Calculated properties

Task: estimate the DD-PBE0 on HSE06 geometries result for an Ag_Hf center in ordered Hf0.5Zr0.5O2 in Pc (polar orthorhombic phase, Hf and Zr in alternate (001) planes, charge 0, spin 1/2, about C1 symmetry, nucleus: Zr with 7 O at 2.02 to 2.27 Å, 2.1 Å from the atom with the most spin) (remark: hardly checked against measurements for such a metal; the isotropic part is numerically unsure by about 3 MHz; the isotropic part lacks core polarization).
Answer: ⁹¹Zr isotropic hyperfine coupling constant 11.8 MHz

Q: What does LAK on r2SCAN geometries give for an O atom (bonded to 1 In, 1 Ga and 1 Zn; 3.64 Å from the defect) at an O vacancy holding one H (charge -1; as H on metal; the missing O was bonded to 1 In, 2 Ga and 1 Zn; nearest metals Ga at 1.8 Å, Ga at 2.2 Å, In at 2.5 Å, Ga at 3.0 Å and Zn at 3.2 Å) in amorphous multicomponent oxide with In, Ga and Zn cations in a mole ratio of 3:2:1 (remark: such values missed their lab check; a learned potential made the glass; it may ionize in a larger cell; metals trap two of the electrons, and in HSE06 such forms are almost never as stable as charge +1; includes a lasting rearrangement of the glass)?
A: The C_Q (e²qQ/h) of ¹⁷O is 3.99 MHz.

Task: estimate the r2SCAN+rVV10 result for In_1 on Mo(211) (remark: the program warned about an electronic state; the slab's magnetism may be an artefact).
Answer: ΔEex (exchange with a surface atom) 1.094 eV

Task: estimate the TASK result for a P vacancy with added H near the interface of Al2O3 on In-terminated InP(001) (2.0 Å into the InP from interface 1, the upper cation-terminated (001) face of InP against Al2O3) (remark: one site in one model; a metastable level in HSE06; the passivant doesn't stay bonded at the defect; includes a wider rearrangement of the stack; its depth differs with its charge; the same calculation in HSE06 missed its lab check).
Answer: ε(+2/+1) − E_VBM, InP 0.98 eV

Task: estimate the HSE06 result for a Ge_Al-Zn_Al pair in AlN (charge -1, spin 1/2, about C1 symmetry, nucleus: N with 3 Al at 1.87 to 1.89 Å and 1 Ge at 2.00 Å, 2.0 Å from the atom with the most spin) (remark: this charge is never the stable one).
Answer: isotropic hyperfine parameter A_iso of ¹⁴N 71.9 MHz, nitrogen-14 anisotropic hyperfine parameter (A∥ − a)/2 5.34 MHz, CQ(¹⁴N) 1.42 MHz, asymmetry parameter of the electric-field-gradient (EFG) tensor 0.32, integrated spin magnetization in the atom's Voronoi volume 0.128 electrons and s-orbital spin population in the atom's PAW sphere 0.023 electrons

Q: What does rev-vdW-DF2 give for a single Sb adatom on a bare wurtzite ZnO (10-10) slab (not reacted with the substrate) (remark: the same calculation in r2SCAN+rVV10 missed its lab check)?
A: The binding energy relative to the free atom (positive = bound) is 1.92 eV.

Task: estimate the r²SCAN result for an In atom (bonded to 6 O; 3.28 Å from the defect) at an O vacancy with one H 3.5 Å away (charge -1; as H on metal; the missing O was bonded to 2 In and 1 Ga; the metals nearest to the vacant site are In at 1.7 Å, In at 1.8 Å, In at 2.1 Å, In at 3.0 Å and In at 3.6 Å) in amorphous multicomponent oxide with In, Ga and Zn cations in a mole ratio of 4:1:1 (remark: such values missed their lab check, which had only other elements; a learned potential made the glass; it may ionize in a larger cell; metals trap two of the electrons, and in HSE06 such forms are almost never as stable as charge +1; the sign means little, as η is near 1).
Answer: ¹¹⁵In C_Q 217 MHz and EFG tensor asymmetry 0.92

Q: What does r²SCAN give for an O atom (bonded to 2 Ga and 1 Zn; 3.28 Å from the defect) at an O vacancy holding two H (charge 0; as two H on metals; the missing O was bonded to 2 Ga and 1 Zn; nearest metals Ga at 1.7 Å, Zn at 1.8 Å, Ga at 2.1 Å, Ga at 3.0 Å and Ga at 3.3 Å) in a-Ga-Zn-O (cation ratio Ga:Zn = 2:1) (remark: not checked against measurements; a learned potential made the glass; with the core hole its sign may differ)?
A: The O 1s binding energy shift in the initial-state approximation, relative to the O mean in the pristine film is 0.04 eV and the change in the atom's initial-state O 1s binding energy on introducing the defect is 0.01 eV.

Task: estimate the r2SCAN+rVV10 result for a Si dangling bond (backed by two Ge and one O) near the interface of HfO2/SiO2 on Si0.75Ge0.25(001) strained to Si (0.4 Å into the Si0.75Ge0.25 from interface 4, the lower (001) face of Si0.75Ge0.25 against SiO2, total charge 0, reaction: Si• + HF → Si-F + H) (remark: one path at one site in one model; the released atom ends up bonded, not free; an end point may not be fully relaxed; more than one step, with one saddle converged; not checked against measurements).
Answer: reverse activation energy 2.66 eV

Q: What does transition-state theory with Eckart tunneling on PW6B95-D3(BJ)//ωB97X-D3(BJ) give for gas-phase WO2Cl2 + (CH3)3CNH2 ⟶ WO2((CH3)3CNH)Cl + HCl (remark: the same calculation in ωB97M-V missed its lab check on rates)?
A: The log10(k∞/cm³ molecule⁻¹ s⁻¹) at 100 °C is -20.4, the log10(k∞/cm³ molecule⁻¹ s⁻¹) at 200 °C is -19.4, the log10(k∞/cm³ molecule⁻¹ s⁻¹) at 300 °C is -18.7 and the log10(k∞/cm³ molecule⁻¹ s⁻¹) at 400 °C is -18.2.

Q: What does r²SCAN give for a Zn atom (with a share of the trapped electrons; neighbours O at 1.87, 1.89 and 1.89 Å; nearest metal Zn at 2.91 Å; 2.4 Å from the defect) at an O vacancy (charge 0; the missing O was bonded to 2 In and 2 Zn; nearest metals In at 1.5 Å, Zn at 1.9 Å, Zn at 2.4 Å, In at 2.5 Å and Zn at 2.9 Å) in a-In-Zn-O (cation ratio In:Zn = 1:2) (remark: not checked against measurements; a learned potential made the glass; includes a lasting rearrangement of the glass; with the core hole its sign may differ)?
A: The Zn 1s binding energy shift in the initial-state approximation, relative to the Zn mean in the pristine film is 0.51 eV and the change in the atom's initial-state Zn 1s binding energy on introducing the defect is 0.73 eV.

Q: What does r²SCAN give for an extra Co atom in hydrogenated amorphous carbon (a-C:H) with 36% H (charge 0, mean over cells' lowest sites) (remark: this method missed its lab check; the glass is a bond-switching model; charge or spin leaves the guest in some cells)?
A: The distance between Co and the closest atom is 1.73 Å.

Q: What does PBEsol on r2SCAN geometries give for Na_i diffusion in hexagonal NbSi2 in P6222 (remark: not checked against measurements)?
A: The diffusion barrier along [001] is 0.67 eV, the migration barrier in all three dimensions is 1.31 eV and the formation energy of the highest transition state for Na migration, referenced to bulk Na is 6.95 eV.

Task: estimate the r²SCAN result for interstitial O near SiO2 on Si-strained Si0.75Ge0.25(001) (8.5 Å into the Si0.75Ge0.25 from interface 1, bonded to 2 Si at charge 0) (remark: one site in one model; shallow levels aren't counted).
Answer: lowest-energy charge state over the entire Si0.75Ge0.25 bandgap 0.00 e

Task: estimate the RPBE on r2SCAN geometries result for one impact of a neutral 50 eV Ne atom on fluorinated monoclinic HfO2(-111), with 18.3 F per nm² (incident along the normal, on a line that passes 1.14 Å from F 1.0 Å above the top and 1.30 Å from Hf 0.5 Å below the top, slab at 0 K) (remark: not checked against measurements; one trajectory, not a mean).
Answer: net reaction energy of the Ne impact, relaxed slab with Ne and all ejecta at rest, against the untouched slab and free projectile 0.48 eV

Q: What does r²SCAN give for the 17 O atoms (those within 4 Å of the defect) at an O vacancy with one H 2.8 Å away (charge -1; as H on metal; the missing O was bonded to 3 In; the metals nearest to the vacant site are In at 1.9 Å, In at 2.0 Å, In at 2.5 Å, In at 3.1 Å and In at 3.2 Å) in amorphous multicomponent oxide with In, Ga and Zn cations in a mole ratio of 4:2:3 (remark: not checked against measurements; a learned potential made the glass; metals trap two of the electrons, and in HSE06 such forms are almost never as stable as charge +1; without the cell's charged background, about 0.2 eV higher per unit of positive charge)?
A: The mean O 1s ΔBE (initial state, same atoms, defective minus defect-free) is -0.09 eV.

Q: What does r²SCAN give for calcium interstitial in amorphous hydrogenated silicon, 10 at.% hydrogen (EF at midgap) (remark: not checked against measurements; a learned potential made the glass; no lower charge was tried)?
A: The charge state with the lowest formation energy is 0.00 e.

Q: What does r²SCAN give for an In atom (bonded to 6 O; 3.83 Å from the defect) at an O vacancy (charge +2; the missing O was bonded to 1 In and 2 Ga; nearest metals Ga at 2.4 Å, In at 2.5 Å, Ga at 2.5 Å, Zn at 2.9 Å and Zn at 3.3 Å) in amorphous multicomponent oxide with In, Ga and Zn cations in a mole ratio of 1:3:2 (remark: not checked against measurements; a learned potential made the glass; without the cell's charged background, about 0.2 eV higher per unit of positive charge; with the core hole its sign may differ)?
A: The In 1s binding energy shift in the initial-state approximation, relative to the In mean in the pristine film is -0.26 eV and the change in the atom's initial-state In 1s binding energy on introducing the defect is -0.01 eV.

Task: estimate the rev-vdW-DF2 result for Mo substituting for one Al atom at a depth of 4.2 Å in Al/Ru-terminated RuAl(110).
Answer: height h of Mo above the top atoms of the bare surface -4.21 Å, shift of Mo from its lattice site 0.01 Å, nearest-neighbor Mo–Ru distance 2.60 Å, nearest-neighbor Mo–Al distance 3.00 Å, Bader net atomic charge Q(Mo) 0.78 e and max. host atom displacement 0.06 Å

Task: estimate the HSE06 on r2SCAN geometries result for cubic ZnS (F-43m) with I on 6.25% of the S sites (1.6×10²¹ cm⁻³) (periodic array of neutral dopants, at the undoped r2SCAN lattice, no spin-orbit coupling) (remark: not checked against measurements).
Answer: VBM shift upon doping, with host-core alignment -0.030 eV, unfolded spectral weight of the valence band maximum 95 %, I character of the VBM 6.4 %, EC(doped) − EC(undoped) with the host cores aligned -0.288 eV, retained spectral weight at the conduction band minimum (CBM) 67 % and I character at the bottom of the conduction band 0.4 %

Q: What does r2SCAN+rVV10 give for an N atom (bonded to H and 2 Si, and to Ta of the surface) of intact adsorbed SiMe3(NHSiMe3) on bare Ta(110) surface (θ = 0.81 nm⁻²)?
A: The bond distance R(N–H) is 1.03 Å, the shortest N-Si bond distance is 1.81 Å, the longest N–Si bond length is 1.82 Å, the adsorbate–substrate bond distance d(N–Ta) is 2.39 Å and the vertical distance above the highest heavy atom of the adsorbate-free surface is 2.8 Å.

Task: estimate the r2SCAN molecular dynamics result for a PKA on the Te sublattice of Sb2Te3 (tetradymite, 3 × Sb coordination, 140-atom box at 0 K, r2SCAN+rVV10 equilibrium lattice, recoil about 3° off [0001] and 53° off a bond, impact parameter 2.3 Å to the Te atom 3.8 Å downstream) (remark: not checked against measurements; from the kinematics of one head-on collision with a free atom).
Answer: E_min of Xe ions to transfer Ed (any surviving defect) 11.4 eV and threshold electron energy for any lasting knock-on damage 458 keV

Task: estimate the rev-vdW-DF2 result for the reaction chd* → cyclo[CH2CHCHCHCHCH]* + H* on Ru(0001) precovered with 2.9 tmm per nm² (1.02 nm² cell, chd: 1,3-cyclohexadiene, tmm: trimethylenemethane).
Answer: length of the breaking C-H bond in the transition state 1.50 Å, absolute value of the transition-state imaginary frequency, frozen slab 847 cm^-1, net charge on the adsorbate at the saddle point (Bader partitioning) -0.49 e and ZPVE correction to the forward barrier height -0.10 eV

Q: What does HSE06 give for a N_O-Vac_In pair in monoclinic ZnGaInO4 in P2/m (Ga and Zn ordered in rows, charge -1, spin 1/2, on the In site with 6 O at a mean 2.19 Å and the O site with 1 Ga and 3 In at a mean 2.15 Å, about C1 symmetry, nucleus: In with 5 O at 2.10 to 2.27 Å and 1 N at 2.23 Å, 2.23 Å from the atom with the most spin) (remark: this charge is never the stable one; the isotropic part lacks core polarization)?
A: The smallest-magnitude principal value of the ¹¹⁵In hyperfine tensor is -119 MHz, the intermediate-magnitude principal value of the ¹¹⁵In hyperfine tensor is -126 MHz and the largest-magnitude principal value of the ¹¹⁵In hyperfine tensor is -133 MHz.